First-principles data

When a substitutional fluorine impurity (F_O) in amorphous In-Ga-Zn-O of composition In:Ga:Zn = 10:1:1 (mean value over the sites) is calculated with HISS (remark: a learned potential made the glass; not checked against measurements; the sites that gave a value needn't be typical), the incorporation energy of ½F₂ into the O vacancy (initial charge 0, final charge +1, Fermi energy at the CBM, negative if exothermic) is -4.78 eV.
When the etch step F2(g) → F (on a further Ge and a further Si) + F (on the site's own Si), with the surface's Ge-Si parted (the first reaction of F2 near the Si-Ge dimer bond of (*Ge)2(*GeF)SiF) on Si0.5Ge0.5(100)-(2×1), with one F on each dimer atom (at a site where one Ge atom starts bonded to F at 1.74, Si at 2.40, Si at 2.41, Si at 2.46 Å, 1.22 nm² cell) is calculated with r2SCAN+rVV10 (remark: this method missed its lab check on barriers; another bond may react more easily; one random arrangement of the alloy; the saddle may be that of another motion), the activation barrier relative to the adsorbed state is 0.06 eV, the ETS − E_separated reactants is -0.16 eV, the reverse activation energy is 6.78 eV and the overall activation barrier (maximum energy increase from any state to a subsequent one) is 0.06 eV.
We ran DFT-r2SCAN on a free-standing 0.39 nm thick (001) film of tungsten disilicide (space group #139) (3-atomic-layer slab, Si-terminated on both sides, unrelaxed spacing of 1.29 Å to the subsurface W layer, T = 300 K, transport along [010], projected onto atomic spheres) (remark: a lower magnetic state may have been missed) and found that its ballistic conductance projected onto layer 1 from the top (Si), normalised to the total is 15.1 % and its ballistic conductance projected onto layer 2 from the top (W), normalised to the total is 69.8 %.
When an O atom (bonded to 1 In, 1 Ga and 1 Zn; 3.27 Å from the defect) at interstitial H (charge -1; as a hydroxyl; nearest metals Zn at 2.5 Å, In at 2.7 Å, In at 2.7 Å, Ga at 2.9 Å and Ga at 3.6 Å) in low-density a-InGaZnO₄ (ρ = 4.75 g/cm³) is calculated with LAK on r2SCAN geometries (remark: such values missed their lab check; a learned potential made the glass; it may ionize in a larger cell; metals trap two of the electrons, and in HSE06 such forms are almost never as stable as charge +1), the ¹⁷O quadrupole coupling constant (C_Q) is -3.81 MHz.
When an In atom (bonded to 7 O; 3.95 Å from the defect) at an O vacancy holding one H (charge -1; as H on metal; the missing O was bonded to 3 In; nearest metals In at 1.9 Å, In at 2.2 Å, In at 2.4 Å, In at 2.5 Å and Ga at 3.6 Å) in amorphous InGaZnO_x (In/Ga/Zn molar ratio 5/1/6) is calculated with DFT-r2SCAN (remark: such values missed their lab check, which had only other elements; a learned potential made the glass; it may ionize in a larger cell; metals trap two of the electrons, and in HSE06 such forms are almost never as stable as charge +1; includes a lasting rearrangement of the glass), the ¹¹⁵In quadrupolar coupling constant C_Q is -173 MHz and the EFG asymmetry parameter η is 0.78.
We ran r2SCAN+rVV10 on Ta(110) with Cr in a quarter of its top layer (remark: the added element's arrangement is assumed) and found that its vacuum work function is 4.66 eV.
We ran optB86b-vdW on a parallel bilayer of InSe in AbbA BccB stacking (under a vertical pressure of 4 GPa, sites lettered from the bottom, anions in capitals) (remark: not checked against measurements) and found that its electrostatic potential difference (vacuum above minus vacuum below) is -15.8 mV, its interlayer shear mode (SM) frequency for rigid layers is 23.7 cm⁻¹, its interlayer breathing mode of rigid layers is 41.3 cm⁻¹ and its difference in mean electrostatic potential at the atomic sites (upper layer minus lower) is -15.7 mV.
We ran DD-r2SCAN on Zr on La's site in hexagonal La2O3 (space group P-3m1) (net spin 0 μB at charge +1 and 1 μB at charge 0, in a metastable form at charge +1) (remark: from an extrapolated curve; such values missed their lab check) and found that its structural relaxation energy of the q = 0 state from the atomic positions of the q = +1 state is 1.07 eV and its dimensionless Huang–Rhys coupling constant S for the defect relaxing in charge state 0 from its charge +1 geometry is 31.
We ran transition-state theory on rev-vdW-DF2//r2SCAN+rVV10 on the reaction aniline → C6H6N* + H* (by C-H scission) on bare NiSi(010), in the setting Pnma, whose b is the shortest axis (1.13 nm² cell, gas at 10 Pa) (remark: this method missed its lab check on sticking probabilities; the slab has a lower form; with estimated vibrations) and found that its common logarithm of the forward reaction rate coefficient (per second, from the adsorbed state) at 250 °C is 2.5.
When the reaction BCl2* → BCl* + Cl* on W(110) is calculated with r2SCAN+rVV10//rev-vdW-DF2 (remark: the same calculation in rev-vdW-DF2 missed its lab check), the Ea from the adsorbed reactant is 0.06 eV.
When Al in place of Hf at the 180° domain wall on (100) in polar orthorhombic (Pca21) HfO2 (with the tetragonal pattern kept and the polar layers in register, charge -1, defect at (0, 0, 0) of the non-polar parent's cell, one defect per 51 Å² of wall, wall moving with oxygen staying in its cation tetrahedron) is calculated with PBEsol on r2SCAN+rVV10 geometries (remark: not checked against measurements; the fixed cell favours places midway through a step; depends on the cell's width; uncorrected for its images' field, which can attract the wall), the energy barrier for the domain wall to step through the defect in the easier direction is 0.200 eV, the barrier to the wall stepping through the defect in the less favourable direction is 0.200 eV, the overall barrier to wall passage through the defect, lower-barrier direction is 0.394 eV and the ΔE_barrier for the DW to pass the defect, overall, harder direction is 0.402 eV.
We ran harmonic transition-state theory on optB88-vdW//rev-vdW-DF2 on the reaction Si2* → 2 Si* on Si-terminated MnP-type RhSi(011) (axes b < a < c) (remark: the same calculation in rev-vdW-DF2 missed its lab check on barriers) and found that its decadic logarithm of the forward rate coefficient in s⁻¹ at 200 °C is 11.7, its decadic logarithm of the forward rate coefficient in s⁻¹ at 300 °C is 11.9, its decadic logarithm of the forward rate coefficient in s⁻¹ at 400 °C is 12.0 and its log10 of the reverse rate constant in s⁻¹ at 300 °C, per site at unit coverages is 7.6.
When a Zr-for-Si substitution (Zr_Si) in beta-silicon nitride (neutral charge state, defect density 1×10²⁰ cm⁻³) is calculated with HSE06 (partly with r2SCAN force constants) + T-matrix and Boltzmann transport (remark: the same calculation in r2SCAN missed its lab check; this method makes the pure crystal's conductivity far too high), the average rate of phonon scattering by defects at 2 THz from bond-stiffness changes alone is 1.4 ns⁻¹, the average rate of phonon scattering by defects at 3 THz from bond-stiffness changes alone is 18 ns⁻¹, the average rate of phonon scattering by defects at 4 THz from bond-stiffness changes alone is 38 ns⁻¹, the average rate of phonon scattering by defects at 6 THz from bond-stiffness changes alone is 180 ns⁻¹, the average rate of phonon scattering by defects at 8 THz from bond-stiffness changes alone is 150 ns⁻¹ and the average rate of phonon scattering by defects at 12 THz from bond-stiffness changes alone is 100 ns⁻¹.
When 4H-SiC(0001), with one H on each top Si atom, after adsorbing 6.1 HCl per nm² (periodic surface cell, 0.98 nm² in area) is calculated with r2SCAN+rVV10 (remark: a rebuilt layer, which a real surface needn't reach; on the hexagonally stacked one of this polytype's two terraces), the pre-modification mean Bader charge, lifted surface C bonded to 1 added H is -2.89 e, the ⟨q_Bader⟩ after modification, lifted surface C bonded to 1 added H is -1.50 e, the mean bond length before surface treatment for the retained back bonds to silicon of a lifted surface carbon atom binding 1 added H is 1.879 Å and the final mean length of the C–Si back bonds that survive modification, for surface C lifted and bonded to 1 added H is 1.866 Å.
We ran r2SCAN+rVV10 on SiH₂ on clean Ge(100)-p(2×2) with buckled dimers (0.78 intact molecules per nm²) and found that its net Bader charge of the adsorbate is 0.30 e and its vacuum level shift ΔE_vac due to adsorption is -0.12 eV.
We ran rev-vdW-DF2 on r2SCAN+rVV10 geometries on one Kr atom in non-crystalline Si₄O₅N₂ (lowest-energy interstitial site of one cell, centre 2.68 Å from the nearest pristine host atom, shortest contact with the host Kr···O 2.88 Å) (remark: not checked against measurements; a learned potential made the glass) and found that its solution energy (relative to the free gas, negative if bound) is 0.23 eV.